Simulation summary

| Crystal | Symmetry | System | Functional | Remark | Result |
|---|---|---|---|---|---|
| GeSi3 | P-4m2 | N_{i} center, alloy with an ordered atomic arrangement | hybrid DFT (HSE06) | - | d_min(N–Si), q = +1 1.71 Å; d_min(N–Si), q = 0 1.74 Å; d_min(N–Si), q = -1 1.64 Å |
| beta-MoSi2 | P6222 | interstitial N | hybrid DFT (HSE06) | this charge state isn't settled | d_min(N–Si), q = -1 1.69 Å; d_min(N–Si), q = -3 1.71 Å |